DFT results

HSE06 ΔSCF on r²SCAN+rVV10 geometries predicts that a surface Al atom (bonded to 3 O, and to C of the adsorbate; 0.4 Å above the adsorbate-free surface's top heavy atom) beside intact adsorbed GaEt3 on clean α-Al2O3(0001) slab (surface coverage 0.73 nm⁻²) (remark: its lab check passed, but had no case like this; its calibration, in a metal, may not carry over; at best metastable, as a reacted form is lower) has an Al 2p3/2 binding energy (referenced to the vacuum level of the adsorbate-free surface, calibrated to one measured line) of 78.30 eV.